tetragonal La₂Pt₃Pd₃ (P-4m2) | GGA-PBEsol | formation enthalpy -0.7 eV atom⁻¹
trigonal Hf₈Mo₄CN₃ (P-3m1) | GGA-PBE (remark: doubtful: it includes the strain energy of another functional's geometry) | formation enthalpy -0.6 eV atom⁻¹